Computed values

Compound, Space group, Case, Method, Remark, Surface energy [J/m²]
Zr3NbMoMnGe3, Pmn21, (021) surface, r2SCAN meta-GGA, -, 2.08
HfZr₂WC₄, P6₃mc, (101̄2) slab, r2SCAN meta-GGA, -, 2.89
Au3TaSe4, P-43m, (311) surface, r2SCAN+rVV10, may be polar, 0.55
Ta₃O₂, P4/mmm, (221) slab, r2SCAN meta-GGA, -, 1.98
chalcopyrite MgSnSb₂, -, (110) slab, r2SCAN+rVV10, -, 0.61
VMo₇, P4/mmm, (210) slab, r2SCAN meta-GGA, -, 3.39
ThSnTe₃, Pnma, (102) slab, r2SCAN+rVV10, -, 0.19
BaAg2O2, I41/amd, (100) surface, r2SCAN+rVV10, may be polar, 0.90
tristrontium silicate, P4/ncc, (111) slab, r2SCAN meta-GGA, -, 1.17
Cu₂Ga, R3m, (101̄1) slab, DFT (PBEsol), -, 1.52
Ga₃O₃N, R3̄m, (101̄0) slab, r2SCAN meta-GGA, -, 1.56
Sr2MgCdAs2Te, R3m, (01-18) surface, r2SCAN+rVV10, -, 0.71
Rb₄NaSnWO₃F₉, R3m, (011̄2) slab, r2SCAN meta-GGA, -, 0.38
LaTi₆N₉, P3̄1m, (112̄3) slab, r2SCAN meta-GGA, may be polar, 1.32
Al₃VO₆, P1̄, (011) slab, r2SCAN+U, -, 1.73
Pt3Ge, Imma, (011) surface, r2SCAN meta-GGA, -, 1.56